First-principles data

Within r2SCAN meta-GGA, N on the P site neighboring S on the P site in zinc-blende GaP (F-43m) (charge +1) (remark: such values missed their lab check, which had only other elements; one k-point can split like atoms by about 0.3 eV) is found to have an initial-state chemical shift of the gallium 2p binding energy for one atom 1.3 Å from the centre of the defect, referenced to the perfect lattice of 1.16 eV, an initial-state Ga 2p core-level binding-energy shift relative to the perfect crystal, averaged over 2 atoms 2.8 Å from the defect center of 0.70 eV, an initial-state Ga 2p core-level binding-energy shift relative to the perfect crystal, averaged over 2 atoms 3.1 Å from the defect center of 0.69 eV, an initial-state P 2p core-level binding-energy shift relative to the perfect crystal, averaged over 2 atoms 3.2 Å from the defect center of 0.33 eV, an initial-state P 2p core-level binding-energy shift relative to the perfect crystal, averaged over 2 atoms 3.3 Å from the defect center of 0.35 eV and an initial-state chemical shift of the gallium 2p binding energy for one atom 3.8 Å from the centre of the defect, referenced to the perfect lattice of 0.68 eV.

S on the O site neighboring interstitial Ga in β-Ga2O3 (charge +3, on the Ga site with 4 O at 1.84 to 1.87 Å and the O site with 3 Ga at 1.84 to 1.94 Å) was studied in r2SCAN meta-GGA (remark: such values missed their lab check, which had only other elements), where its initial-state chemical shift of the gallium 2p binding energy for one atom 0.4 Å from the centre of the defect, referenced to the perfect lattice equals 1.27 eV, its initial-state chemical shift of the gallium 2p binding energy for one atom 2.6 Å from the centre of the defect, referenced to the perfect lattice equals 1.38 eV, its initial-state chemical shift of the gallium 2p binding energy for one atom 2.9 Å from the centre of the defect, referenced to the perfect lattice equals 1.88 eV, its initial-state chemical shift of the gallium 2p binding energy for one atom 4.3 Å from the centre of the defect, referenced to the perfect lattice equals 1.20 eV, its initial-state chemical shift of the gallium 2p binding energy for one atom 4.5 Å from the centre of the defect, referenced to the perfect lattice equals 1.95 eV and its initial-state chemical shift of the gallium 2p binding energy for one atom 5.0 Å from the centre of the defect, referenced to the perfect lattice equals 0.90 eV.